Calculated properties

With r2SCAN+rVV10, we obtain for AcNbO$_4$ in I4$_1$/a, no. 88 an atomic volume of 15.1 Å³ per atom.

With r2SCAN, we obtain for Ti2Co2SnTe in I-42d a bulk elastic modulus of 149 GPa.

Calculations on Ba$_4$HfO$_{12}$Ti$_3$ in I4mm, no. 107 with HSE06 (on a learned potential's structures, which DFT didn't relax again where its forces were small, with any size correction from that potential's own relaxations, and in HSE06's lattice) (remark: here with no correction for the supercell's size) yield a HSE06 migration energy for three-dimensional vacancy-mediated O diffusion of 0.59 eV.

With r2SCAN, we obtain for N$_7$Sc$_7$Ta$_2$ in I4/mmm, no. 139 a magnetization M of 0.00 Bohr magnetons per atom.